DFT results

When CsCl-type RhBe(100) surface is calculated with r2SCAN meta-GGA, the surface energy is 2.43 J/m2.
When orthorhombic Y4Mo4O11(011) surface (space group Pbam) is calculated with r2SCAN meta-GGA, the surface energy is 1.95 J/m2.
We ran r2SCAN meta-GGA on triclinic Sr2FeN2(100) surface (space group P-1) (remark: may be polar) and found that its surface energy is 0.79 J/m2.
When orthorhombic CoNi2(110) surface (space group Immm) is calculated with r2SCAN meta-GGA, the surface energy is 2.27 J/m2.
When the (130) surface of Zr3RuO (space group Cmcm) is calculated with r2SCAN meta-GGA, the surface energy is 1.79 J/m2.
When hexagonal PrCrGe3(0001) surface (space group P6_3/mmc) is calculated with r2SCAN meta-GGA, the surface energy is 1.05 J/m2.
We ran r2SCAN+rVV10 on tetragonal AgHg2GaSe4(101) surface (space group I-4) (remark: perhaps lowered by a distortion) and found that its surface energy is 0.42 J/m2.
When rhombohedral Hf7N(0001) surface (space group R-3) is calculated with r2SCAN meta-GGA, the surface energy is 1.92 J/m2.
When cubic Hf2CoIn(111) surface (space group Fm-3m) is calculated with r2SCAN+rVV10, the surface energy is 1.91 J/m2.
When tetragonal Ba11Sr4ScO16(001) surface (space group I4/mmm) is calculated with r2SCAN meta-GGA, the surface energy is 0.37 J/m2.
We ran r2SCAN meta-GGA on tetragonal LaPd2Ga2(001) surface (space group P4/nmm) and found that its surface energy is 1.26 J/m2.
When monoclinic SrYScTe4(110) surface (space group P2/m) is calculated with r2SCAN meta-GGA, the surface energy is 0.42 J/m2.
We ran r2SCAN meta-GGA on monoclinic Be2Sn2As3P(210) surface (space group C2) and found that its surface energy is 0.91 J/m2.
When cubic La3ZrO(111) surface (space group Pm-3m) is calculated with r2SCAN+rVV10, the surface energy is 1.23 J/m2.
When rhombohedral Y2Fe3Al(01-15) surface (space group R-3m) is calculated with r2SCAN meta-GGA, the surface energy is 1.47 J/m2.
When monoclinic LiTl7Ti8W8O40F8(010) surface (space group Cm) is calculated with r2SCAN meta-GGA, the surface energy is 0.63 J/m2.
When triclinic La8Sc7GaO24(02-3) surface (space group P-1) is calculated with r2SCAN meta-GGA, the surface energy is 1.22 J/m2.
When the (110) surface of Mg4Mn5Te3O18 (space group P-1) is calculated with r2SCAN meta-GGA (remark: may be polar), the surface energy is 0.96 J/m2.
When the (111) surface of Zr3Zn3O (space group Fd-3m) is calculated with r2SCAN+rVV10, the surface energy is 1.87 J/m2.
We ran r2SCAN meta-GGA on cubic HfO2(331) surface (space group Fm-3m) and found that its surface energy is 1.29 J/m2.
When monoclinic HgAu2SnSe3S(110) surface (space group Cm) is calculated with r2SCAN+rVV10 (remark: perhaps lowered by a distortion), the surface energy is 0.36 J/m2.
We ran r2SCAN meta-GGA on orthorhombic ZrNb2Tc(001) surface (space group Immm) and found that its surface energy is 2.36 J/m2.
We ran r2SCAN meta-GGA on monoclinic Sc5C(20-1) surface (space group C2/m) and found that its surface energy is 1.20 J/m2.
We ran r2SCAN+rVV10 on the (211) surface of Hg2Ru2O7 (space group Fd-3m) and found that its surface energy is 1.37 J/m2.
When tetragonal Zn2GeTe4(001) surface (space group I-4) is calculated with r2SCAN+rVV10, the surface energy is 0.51 J/m2.
When tetragonal CaPt2AlSi(102) surface (space group P4/nmm) is calculated with r2SCAN meta-GGA, the surface energy is 1.20 J/m2.
We ran r2SCAN+rVV10 on orthorhombic Sc2Ge(201) surface (space group Pnma) (remark: perhaps lowered by a distortion) and found that its surface energy is 1.61 J/m2.
We ran r2SCAN+rVV10 on the (213) surface of Rb2SnTe5 (space group I4/mcm) and found that its surface energy is 0.38 J/m2.
When monoclinic Ba7Sr5Mo4N16(011) surface (space group P2_1) is calculated with r2SCAN meta-GGA, the surface energy is 0.88 J/m2.
When monoclinic HfZr2O(11-1) surface (space group C2/c) is calculated with DFT-LDA, the surface energy is 2.20 J/m2.
We ran r2SCAN+rVV10 on the (101) surface of Hg2GeTe4 (space group I-42m) and found that its surface energy is 0.28 J/m2.
We ran r2SCAN meta-GGA on cubic HeLu2Hf2O7(100) surface (space group Fd-3m) and found that its surface energy is 1.90 J/m2.